## 180° domain wall on (010) in polar orthorhombic (Pca21) ZrO2, with the tetragonal pattern reversed and the polar layers in register, which is locally Pbca, strained across the polar axis by 0% along a and -3% along b
r2SCAN+rVV10 results
d_mean(Zr) inside a domain: 2.149 angstrom
average bond length of Zr at the domain wall: 2.147 angstrom
mean bond length about Zr atoms at the energy maximum along the wall-migration path: 2.136 angstrom

## the 180° domain wall on (010) in polar orthorhombic (Pca21) Hf0.75Zr0.25O2, with the tetragonal pattern kept and the polar layers in register, cations ordered with one Zr in each 12-atom cell
r2SCAN+rVV10 results
d_mean(Zr) inside a domain: 2.159 angstrom
d_mean(Hf) inside a domain: 2.144 angstrom
average bond length of Zr at the domain wall: 2.181 angstrom
average bond length of Hf at the domain wall: 2.159 angstrom
mean bond length about Hf atoms at the energy maximum along the wall-migration path: 2.211 angstrom
mean bond length about Zr atoms at the energy maximum along the wall-migration path: 2.238 angstrom

## the 180° domain wall on (110) in polar orthorhombic (Pca21) Zr0.75Hf0.25O2, with the tetragonal pattern kept and the polar layers in register, cations ordered with one Hf in each 12-atom cell
r2SCAN+rVV10 results
d_mean(Zr) inside a domain: 2.160 angstrom
d_mean(Hf) inside a domain: 2.144 angstrom
average bond length of Zr at the domain wall: 2.178 angstrom
average bond length of Hf at the domain wall: 2.211 angstrom
mean bond length about Hf atoms at the energy maximum along the wall-migration path: 2.196 angstrom
mean bond length about Zr atoms at the energy maximum along the wall-migration path: 2.216 angstrom

## 180° domain wall on (100) in polar orthorhombic (Pca21) Hf0.5Zr0.5O2, with the tetragonal pattern reversed and the polar layers in register, cations ordered in planes that alternate along a
r2SCAN+rVV10 results
d_mean(Zr) inside a domain: 2.159 angstrom
d_mean(Hf) inside a domain: 2.144 angstrom
average bond length of Hf at the domain wall: 2.144 angstrom
average bond length of Zr at the domain wall: 2.184 angstrom
mean bond length about Zr atoms at the energy maximum along the wall-migration path: 2.163 angstrom
mean bond length about Hf atoms at the energy maximum along the wall-migration path: 2.143 angstrom

## Zr-substituted brookite TiO2 (5 Zr replacing Ti per 8 formula units), single stress-free SQS cell, P1
r2SCAN+rVV10 results
remark: not checked against measurements; the brookite cell's phonons weren't tested
mean Zr–X distance (X = bonded atom): 2.086 angstrom
effective coordination number of Zr: 5.9
mean Ti–X distance (X = bonded atom): 1.959 angstrom
effective coordination number of Ti: 5.7